DFT results

Q: What does DFT-PBEsol give for a sheet of Zr8S8Te3Se5?
A: The mean nearest-neighbour (NN) spacing is 2.607 Å, the distance between the outermost atomic planes is 3.320 Å, the unit-cell parameter a is 12.88 Å, the length of lattice vector b is 14.86 Å, the mean bond length at the Se site for 3-fold coordination is 2.684 Å and the mean bond length at the Te site for 3-fold coordination is 2.906 Å.

Task: estimate the DFT-PBEsol result for the (112̄0) facet of ordered InAs₀.₅Sb₀.₅ in P3m1 (thickness t = 8.9 Å).
Answer: mean nearest-neighbour (NN) spacing 2.666 Å, film thickness t from the outermost nuclear positions 7.598 Å and shortest nearest-neighbor distance 2.600 Å